{"compound": "C18H16Cl4N2O2", "space_group": "P-1", "method": "r2SCAN+rVV10", "energy separation between the two highest valence bands [eV]": 0.26}
{"compound": "C22H16Cl2N6O4", "space_group": "P-1", "method": "r2SCAN+rVV10", "energy separation between the two highest valence bands [eV]": 0.81}
{"compound": "CaPTe3", "space_group": "P21/c", "method": "r2SCAN+rVV10", "energy separation between the two highest valence bands [eV]": 0.00}
{"compound": "Li2Cd3(SeO3)4", "space_group": "P-1", "method": "r²SCAN", "energy separation between the two highest valence bands [eV]": 0.23}
{"compound": "Rb2Hg3Br8", "space_group": "C2/m", "method": "r2SCAN+rVV10", "energy separation between the two highest valence bands [eV]": 0.11}
{"compound": "K2Pb3Br8", "space_group": "C2/m", "method": "r2SCAN+rVV10", "energy separation between the two highest valence bands [eV]": 0.01}
{"compound": "CaSnS3", "space_group": "Pnma", "method": "r²SCAN", "energy separation between the two highest valence bands [eV]": 0.00}
{"compound": "Rb2KAu3As2", "space_group": "R-3m", "method": "r2SCAN+rVV10", "energy separation between the two highest valence bands [eV]": 0.13}
{"compound": "K6Na14MgTl18", "space_group": "Pm-3", "method": "r²SCAN", "energy separation between the two highest valence bands [eV]": 0.00}
{"compound": "C7H13BCl3NTi", "space_group": "P21", "method": "r2SCAN+rVV10", "energy separation between the two highest valence bands [eV]": 0.00}
{"compound": "Cs2TaSBr5", "space_group": "I4mm", "method": "r2SCAN+rVV10", "energy separation between the two highest valence bands [eV]": 0.00}
{"compound": "RhSnS", "space_group": "P21/c", "method": "r²SCAN", "energy separation between the two highest valence bands [eV]": 0.00}
{"compound": "RbAgPo", "space_group": "P63/mmc", "method": "r2SCAN+rVV10", "energy separation between the two highest valence bands [eV]": 0.00}
{"compound": "Cu4Ga3AlSe8", "space_group": "P1", "method": "r²SCAN", "energy separation between the two highest valence bands [eV]": 0.05}
{"compound": "FrCaBr3", "space_group": "Pm-3m", "method": "r2SCAN+rVV10", "energy separation between the two highest valence bands [eV]": 0.00}
{"compound": "CsPrW2O8", "space_group": "C2/c", "method": "r²SCAN", "energy separation between the two highest valence bands [eV]": 0.02}